With SevenNet-0+D3(BJ) (machine-learned potential), we obtain for As substituting for Se in Sb4SeTe5 (R3m) (1 in 4) an energy of substitution of 0.7 eV.
Calculations on Zr substituting for Nb in Heusler NbCo2Al (Fm-3m) (1 in 8) with MACE-MPA-0 (machine-learned potential) yield an energy of substitution of -0.6 eV.
Calculations on the point defect As<sub>S</sub> (next to 3 Re) in TaRe<sub>3</sub>S<sub>4</sub>Te<sub>4</sub> (R3m, #160) (1 in 16) with r2SCAN+SOC yield an energy of substitution of 1.1 eV.
With GGA-PBEsol, we obtain for the point defect Te<sub>Bi</sub> (site 2 of 2) in BaBiO<sub>3</sub> (barium bismuth oxide) (P-1, #2) (1 in 6) an energy of substitution of -1.1 eV.